DFT results

a-InGaZnO4 obtained at a quenching rate of 3 K ps⁻¹, O atom (bonded to 1 In, 1 Ga and 1 Zn; to 1 In, 1 Ga and 2 Zn without the defect; 2.69 Å from the defect) at an O vacancy (charge +2; the missing O was bonded to 1 In, 1 Ga and 1 Zn; nearest metals Zn at 2.3 Å, Zn at 2.8 Å, Ga at 3.0 Å, Ga at 3.0 Å and In at 3.2 Å); LAK on r²SCAN geometries (remark: such values missed their lab check; a learned potential made the glass); C_Q(¹⁷O) 4.42 MHz